DFT results

Compound & Space group & System & Theory & Remark & Rate of change of formation energy with (001) in-plane biaxial tensile strain at charge 0 [meV/%] & Strain coefficient of the formation energy for uniaxial stress along [100], tension positive, charge state q = 0 [meV/%] \\
\hline
monoclinic hafnium(IV) oxide & P2₁/c & Ir_Hf, energetically preferred configuration in each charge state & hybrid DFT (HSE06) & the supercell may bias an open shell's anisotropy; not checked against measurements & 93 & 0 \\